Simulation summary

- Bi3 Co2 La7 in Cmmm: r2SCAN+rVV10 ħω_p 2.45 eV, Fermi-surface rms average of vF 3.27 ×10⁵ m/s, bulk resistivity × electron mean free path 29.7 ×10⁻¹⁶ Ω m², minimum plasma energy ħω_p 1.77 eV, highest plasma frequency ωp in any direction 3.05 eV, resistivity scaling figure of merit ρλ for the best axis 20.9 ×10⁻¹⁶ Ω m²